Simulation summary

| Formula | Space group | System | Functional | Remark | Result |
|---|---|---|---|---|---|
| AlB2-type TaB2 | P6/mmm | +2.4% uniaxial strain along [11-20] | r2SCAN | - | DOS within ~0.2 eV of E$_{F}$ 0.322 states/eV per atom; mean Fermi velocity ⟨v$_{F}$⟩ 8.935 10⁵ m/s; strain-induced change in total energy 7.895 meV atom⁻¹; uniaxial tensile stress (negative in compression) 11.19 GPa |
| Cu$_{6}$Sn | R$\bar{3}$m, no. 166 | under biaxial strain of +2.25% in the (10$\bar{1}$0) plane | HSE06 | - | DOS within ~0.2 eV of E$_{F}$ 0.224 states/eV per atom |
| Co$_{4}$Pt$_{5}$In | P4/mmm, no. 123 | - | HSE06 | doubtful: the cell isn't fully relaxed | DOS within ~0.2 eV of E$_{F}$ 0.288 states/eV per atom; spin polarization near E$_{F}$ -26.63 %; highest spin moment of any atom 2.473 Bohr magnetons |
| Ti$_{2}$CoMg | F$\bar{4}$3m, no. 216 | - | WC | - | DOS within ~0.2 eV of E$_{F}$ 1.277 states/eV per atom; mean Fermi velocity ⟨v$_{F}$⟩ 1.803 10⁵ m/s; spin polarization near E$_{F}$ 70.75 %; highest spin moment of any atom 0.777 Bohr magnetons |
| Pd$_{2}$BiTe | P$\bar{6}$m2, no. 187 | under uniaxial strain of +2.4% in the [1$\bar{1}$00] direction | r2SCAN+SOC | - | DOS within ~0.2 eV of E$_{F}$ 0.529 states/eV per atom; mean Fermi velocity ⟨v$_{F}$⟩ 5.355 10⁵ m/s |
| NbRu$_{8}$ | I4/mmm, no. 139 | - | vdW-DF-C09 | - | DOS within ~0.2 eV of E$_{F}$ 1.106 states/eV per atom |
| CrCo$_{2}$Ge Heusler alloy | - | under biaxial strain of -4.5% in the (110) plane | MS2 | - | DOS within ~0.2 eV of E$_{F}$ 0.359 states/eV per atom; mean Fermi velocity ⟨v$_{F}$⟩ 3.489 10⁵ m/s; spin polarization near E$_{F}$ 99.85 %; highest spin moment of any atom 1.976 Bohr magnetons; strain-induced change in total energy 79.03 meV atom⁻¹; mean in-plane stress (negative in compression) -26.75 GPa |
| Fe$_{2}$MnPd | Fm$\bar{3}$m, no. 225 | P = 20 GPa | PBEsol | doubtful | DOS within ~0.2 eV of E$_{F}$ 1.834 states/eV per atom; spin polarization near E$_{F}$ -17.67 % |